## tetragonal bismuth oxychloride
the study of doping limits (r²SCAN+rVV10, against HSE06's band edges) results
p-type doping limit above the valence-band top: 0.93 eV
n-type doping limit below the conduction-band bottom: 0.21 eV

## BiRuS in Pbca
the study of doping limits (r²SCAN, against HSE06's band edges) results
p-type doping limit above the valence-band top: -0.56 eV
n-type doping limit below the conduction-band bottom: -0.37 eV

## PtSn2O6 in P42/mnm
the study of doping limits (r²SCAN+rVV10, against HSE06's band edges) results
p-type doping limit above the valence-band top: -0.30 eV
n-type doping limit below the conduction-band bottom: -0.40 eV

## SnAl₂MgP₄ in #7
the study of doping limits (r²SCAN, against HSE06's band edges) results
p-type doping limit above the valence-band top: 0.96 eV
n-type doping limit below the conduction-band bottom: 0.37 eV
lower doping limit: 0.37 eV

## PtAsP in P213
the study of doping limits (r²SCAN, against HSE06's band edges) results
p-type doping limit above the valence-band top: -1.19 eV
n-type doping limit below the conduction-band bottom: -0.85 eV

## CrVO4-type indium phosphate
the study of doping limits (r²SCAN+rVV10, against HSE06's band edges) results
p-type doping limit above the valence-band top: 0.66 eV
n-type doping limit below the conduction-band bottom: -0.56 eV

## zinc titanium nitride (ZnTiN₂) in #4
the study of doping limits (r²SCAN+rVV10, against HSE06's band edges) results
p-type doping limit above the valence-band top: 1.16 eV
n-type doping limit below the conduction-band bottom: 0.78 eV
lower doping limit: 0.78 eV

## Ca₃BN₃ in #123
the study of doping limits (r²SCAN, against HSE06's band edges) results
p-type doping limit above the valence-band top: 0.00 eV
n-type doping limit below the conduction-band bottom: -0.74 eV